DD-RSH-CAM run on GeSi3 (P-4m2), Ir_Ge defect, an ordered alloy finished: nearest-neighbor Ir-Si distance (charge state +1) = 2.30 angstrom, Ir off-site displacement, q = +1 = 0.05 angstrom, nearest-neighbor Ir-Si distance (charge state -1) = 2.28 angstrom, Ir off-site displacement, q = -1 = 0.07 angstrom
HSE06 run on 4H-SiC, Ir_C defect, on the 2a site with 4 Si neighbours at a mean 1.89 Å finished: nearest-neighbor Ir-Si distance (charge state +1) = 2.19 angstrom, Ir off-site displacement, q = +1 = 0.08 angstrom, nearest-neighbor Ir-Si distance (charge state 0) = 2.21 angstrom, Ir off-site displacement, q = 0 = 0.43 angstrom, nearest-neighbor Ir-Si distance (charge state -1) = 2.22 angstrom, Ir off-site displacement, q = -1 = 0.56 angstrom